Simulation summary

We ran PBE+D4 on trigonal GaAlAs2 (gallium aluminum arsenide) in P3m1, #156 (1 GPa) and found that its effective mass of electrons is 0.06 m_e. We ran PBE+D3 on orthorhombic Ga4AlAs5 (gallium aluminum arsenide) in Imm2, #44 (uniaxial strain ∥ [100]: -1.5%) and found that its effective mass of electrons is 0.04 m_e. We ran LDA (VWN) on 1T-HfSe2 in P-3m1, #164 and found that its effective mass of electrons is 0.42 m_e. When cubic LaAlO3 (under uniaxial strain of +3% in the [110] direction, other dimensions fixed) is calculated with DFT (PBEsol), the effective mass of electrons is 0.52 m_e. When monoclinic NaMg4LaAs4 (sodium magnesium lanthanum arsenide) in P2/m, #10 is calculated with PBEsol+D3(BJ), the effective mass of electrons is 0.37 m_e. When hexagonal Ga2AlN3 (gallium aluminum nitride) in P63mc, #186 is calculated with DFT (PBEsol), the effective mass of electrons is 0.22 m_e. When monoclinic As2Se3 in C2/m, #12 is calculated with r2SCAN+rVV10 (remark: doubtful), the effective mass of electrons is 0.18 m_e. Experimentally, As2Se3 (phase not stated) has an electron mass of 0.36 m_e. We ran DFT (PBE) on K2Se3 in Cmc21 and found that its effective mass of electrons is 0.53 m_e. We ran DFT-LDA on HO in P41212 (remark: doubtful) and found that its effective mass of electrons is 2.24 m_e. When a sheet of CdF2 (cadmium fluoride) (strained +3% along both in-plane axes) is calculated with DFT (r2SCAN), the effective mass of electrons is 0.54 m_e. We ran rSCAN on aphthitalite (NaK3S2O8) (under biaxial strain of +2.4% in the (10-10) plane, other dimensions fixed) and found that its effective mass of electrons is 0.51 m_e. When Ga2InN3 in R3 is calculated with mBJ, the effective mass of electrons is 0.19 m_e. We ran DFT (PBE) on orthorhombic RbCaI3 (rubidium calcium iodide) in Pnma, #62 and found that its effective mass of electrons is 0.31 m_e. We ran DFT (r2SCAN) on monoclinic Li7TaAs4 (lithium tantalum arsenide) in C2/c, #15 and found that its effective mass of electrons is 0.71 m_e. We ran DFT (PBEsol) on monoclinic Ga3AlN4 (gallium aluminum nitride) in C2/m, #12 (remark: doubtful) and found that its effective mass of electrons is 0.28 m_e. We ran DFT (PBEsol) on orthorhombic YInAl2N4 (yttrium indium aluminum nitride) in Pmmm, #47 (remark: doubtful) and found that its effective mass of electrons is 0.16 m_e. When rhombohedral ZnSnO3 (zinc tin oxide) in R32, #155 (5 GPa) is calculated with LDA+U, the effective mass of electrons is 0.21 m_e. We ran DFT (PBEsol) on cubic Sn2MgTeO6 in Fm-3m, #225 (at the lattice parameters of MgPb2TeO6) and found that its effective mass of electrons is 0.48 m_e. We ran DFT (PBEsol) on M'-TaYO4 in P2/c, #13 (under uniaxial strain of +2% in the [010] direction, other dimensions fixed) (remark: doubtful: the k-points may have missed a band edge, or a crossing of bands) and found that its effective mass of electrons is 1.86 m_e. When monoclinic BaLaBiCl8 (barium lanthanum bismuth chloride) in C2, #5 (uniaxial strain ∥ [010]: +1%) is calculated with vdW-DF-C09 (remark: doubtful), the effective mass of electrons is 1.08 m_e. When rhombohedral SnCdMgGeO6 in R3, #146 (biaxial ε∥ = -3%, (0001) plane) is calculated with DFT (r2SCAN), the effective mass of electrons is 0.27 m_e. We ran PBE+D3(BJ) on tetragonal AuBr (gold bromide) in P42/ncm, #138 and found that its effective mass of electrons is 0.72 m_e. When monoclinic LiAg3Cl4 (lithium silver chloride) in C2/m, #12 is calculated with PW91, the effective mass of electrons is 0.31 m_e. When orthorhombic BaSrZr2O6 (barium strontium zirconium oxide) in Pmm2, #25 (under biaxial strain of +1.5% in the (001) plane, other dimensions fixed) is calculated with DFT (r2SCAN), the effective mass of electrons is 0.57 m_e.